Simulation summary

Calculations on the band of the rock of CH3 bonded to Si (the highest in wavenumber of 3 such; 3 modes per cell) at the reacting site before the step O-SiMe3* + InMe3 → O-InMe2* + SiMe4 (earlier: SiMe3(NMe2) binds at O-H and loses NMe2 as HNMe2) on alpha-cristobalite SiO2 (101) surface carrying 4.9 × 10¹⁴ single silanols/cm² (lateral cell size 1.6 nm²) with r2SCAN+rVV10 yield a participation of the named motion in the band of 69 %.

With r2SCAN+rVV10, we obtain for the band of the rock of SiH2 bonded to two O (mixed with the skeletal bend at SiH2 bonded to two O; one mode per cell) at the reacting site after the step O-SiH2(NEt2)* + H2O → O-SiH2(OH)* + HNEt2 (earlier: SiH2(NEt2)2 binds at O-H and loses NEt2 as HNEt2) on a-InGaZnO4 with 6.9 surface OH sites per nm² (lateral cell size 1.2 nm²) (remark: one small patch, and a learned potential made the glass; the product may have lower forms) a participation of the named motion in the band of 56 %.

With r2SCAN+rVV10, we obtain for the band of the Mo-F stretch of F bonded to Mo (one mode per cell) at the reacting site after the step O-H* + (O)2MoF4* → (O)3MoF3* + HF (earlier: MoF6 binds at O-H and loses F as HF, then the grafted group loses F as HF to another O-H) on (0001)-oriented α-Al2O3 with a hydroxylated surface (15.3 bridging OH sites/nm²) (lateral cell size 1.4 nm²) (remark: the product may have lower forms; less sure, as it couples to atoms that were held) a participation of the named motion in the band of 72 %.

With r2SCAN+rVV10, we obtain for the band of the skeletal bend at C bonded to three C and Ru (mixed with the skeletal bend at Ru bonded to five C and two Si; the lower in wavenumber of 2 such; one mode per cell) at the reacting site after the step Si-H* + Ru(EtCp)(dmpd) → Si-Ru(EtCp)* + Hdmpd (dmpd = 2,4-dimethylpentadienyl) on hydrogen-terminated silicon (100)-(2×1) with one hydrogen atom at each end of every dimer (lateral cell size 1.2 nm²) (remark: the product may have lower forms) a participation of the named motion in the band of 22 %.

Calculations on the band of the wag of NH2 bonded to Hf (2 modes per cell) at the reacting site before the step N-H* + N-Hf(NH2)3* → (N)2Hf(NH2)2* + NH3 (earlier: HfCl4 binds at N-H and loses Cl as HCl, then NH3 replaces the grafted group's Cl with NH2, releasing HCl (three times)) on β-Si3N4(0001) surface terminated with 6.0 NH2 and 6.0 NH per nm² (lateral cell size 1.5 nm²) with r2SCAN+rVV10 (remark: less sure, as it couples to atoms that were held) yield a participation of the named motion in the band of 44 %.

Calculations on the band of the Ta-Cl stretch of Cl bonded to Hf and Ta (mixed with the Ta-Cl stretch of Cl bonded to Ta; one mode per cell) at the reacting site after the step O-H* + TaCl5 → O-TaCl4* + HCl on hydroxylated m-HfO2(-111) (2.3 terminal OH and 2.3 μ-OH per nm²) (lateral cell size 1.3 nm²) with r2SCAN+rVV10 (remark: the product may have lower forms; less sure, as it couples to atoms that were held) yield a participation of the named motion in the band of 48 %.